Within r2SCAN, AuBa2 (I4/mmm) is found to have an electronic density of states near the Fermi level (within about 0.4 eV) of 0.885 states/eV per atom.
Within SG4, a two-dimensional (2D) nanosheet of Po2Bi2S (R-3m) (1 monolayer) is found to have a valence band maximum below the vacuum level of 4.75 eV.
Co3Si7 (Im-3m) was studied in MACE-MPA-0 (machine-learned potential), where its formation enthalpy equals -0.36 eV per atom.
Within HISS+SOC, the (010) surface of SrPt2InSb (P21/m) (4.5 Å film) (remark: doubtful) is found to have a work function φ of 3.28 eV.
Within LDA, a neutral S-on-Se antisite (site 5 of 5) in a sheet of TiSn4S5Se5 (30-atom cell, from the pure elements) (remark: doubtful: it includes the strain energy of another functional's geometry) is found to have an energy of formation of -0.30 eV.
Within r2SCAN, PdAu8 (I4/mmm) is found to have a formation enthalpy of -0.05 eV per atom.
Within PBEsol, a tantalum-on-tungsten substitution (Ta_W) (site 2 of 3) in MoW5V6 (C2/m) (1 out of 10) is found to have a substitutional energy of 0.28 eV.
AlSr2BaO (P4/mmm) was studied in MACE-MPA-0 (machine-learned potential), where its K0 equals 38 GPa.
the ZrMgSb2(10-10) surface (P-3m1) (10.6 Å slab) was studied in HSE06, where its computed VBM–CBM gap equals 0.00 eV.
Within HSE06+D3(BJ), a neutral missing oxygen atom (v_O) (site 1 of 3) in BiNO4 (Aem2) (48 atoms per supercell, pure elements as reference) (remark: doubtful: it includes the strain energy of another functional's geometry) is found to have an energy of formation of 3.62 eV.
the Al3Ni2Pt(10-10) surface (P-3m1) (7.2 Å slab) was studied in HSE06, where its work function φ equals 4.54 eV.
Within WC, neutral oxygen at an interstitial site (O_i) in Ni3Pd3Fe2 (Pmmm) (supercell size: 32 atoms) is found to have an electronic density of states near the Fermi level (within about 0.4 eV) of 0.928 states/eV per atom, a spin polarization ratio near the Fermi energy of -57.91 %, a net spin magnetic moment per cell of 36.83 μ_B and a largest atomic spin magnetic moment of 3.014 μ_B.
Within r²SCAN+SOC, the AuSbS2(010) surface (P-1) (11.6 Å slab) (remark: doubtful: it includes the strain energy of another functional's geometry) is found to have a surface energy γ of 0.33 J/m^2.
Within PBEsol, a (010) thin film of Ni3AsS (≈13-Å-thick layer with the outermost S substituted by O, indices in the ordered crystal's lattice basis) is found to have an electronic density of states near the Fermi level (within about 0.2 eV) of 0.845 states/eV per atom.
Within mBEEF, In2AgNi (Imm2) (remark: doubtful: it includes the strain energy of another functional's geometry) is found to have a formation enthalpy of -0.08 eV per atom.
the Rh3Pu(111) surface (Pm-3m) (11.4 Å slab) was studied in LDA (VWN), where its computed VBM–CBM gap equals 0.00 eV. Measurements on bulk Rh3Pu (AuCu3 type, Pm-3m) find a band gap of 0 eV (metallic, no gap).